Calculated properties

At the HSE06 level, SrCuTeF [P4/nmm, tetragonal] shows a theoretical E$_g$^dir of 2.570 eV.
According to HSE06, BeZnGe$_2$As$_4$ [I$\bar{4}$, tetragonal] (uniaxially strained by +1% along [110], zero transverse strain) has a theoretical E$_g$^dir of 1.494 eV, an elastic strain energy of 0.957 meV atom⁻¹ and a tension-positive uniaxial stress of 1.431 GPa.
According to GLLB-SC, MgCdSTe [R3m] (-1% biaxial strain in the (0001) plane) has a theoretical E$_g$^dir of 1.964 eV.
According to r2SCAN+D4+SOC, ordered Mg$_{0.5}$Zn$_{0.5}$S$_{0.25}$Te$_{0.75}$ [Pmm2, orthorhombic] (cell parameters taken from Mg$_2$Cd$_2$STe$_3$) has a theoretical E$_g$^dir of 1.403 eV.
According to PBEsol+D3, AuAlS$_2$ [C2/c, monoclinic] has a theoretical E$_g$^dir of 1.015 eV.
At the SCAN0 level, ordered Mg$_{0.25}$Cd$_{0.75}$S$_{0.75}$Se$_{0.25}$ [P3m1, trigonal] shows a theoretical E$_g$^dir of 2.900 eV.
According to r2SCAN0, In$_5$Ga$_2$Sb$_3$As$_4$ [R3m, rhombohedral] has a theoretical E$_g$^dir of 0.300 eV.
At the HSE06 level, BaP$_3$ [C2/m, monoclinic] ((100) biaxial strain, ε$_∥$ = +3%, ε$_⊥$ = 0) shows a theoretical E$_g$^dir of 1.409 eV.
According to PBE0, Hf$_3$Ge$_3$N$_8$ [R$\bar{3}$m, rhombohedral] ((11$\bar{2}$0) biaxial strain, ε = +3%) has a theoretical E$_g$^dir of 3.106 eV.
According to HISS, Cd2Hg5Te7 [R3m] (on the lattice of Mg2Hg5Te7) has a theoretical E$_g$^dir of 0.510 eV.
According to rev-vdW-DF2, ordered Mg$_{0.5}$Cd$_{0.5}$SiAs$_2$ [I$\bar{4}$, tetragonal] (-2.4% uniaxial deformation along [110]) has a theoretical E$_g$^dir of 1.193 eV.
At the PBEsol level, ordered Sc$_{0.5}$In$_{0.25}$Ga$_{0.25}$N [P4mm, tetragonal] shows a theoretical E$_g$^dir of 0.455 eV.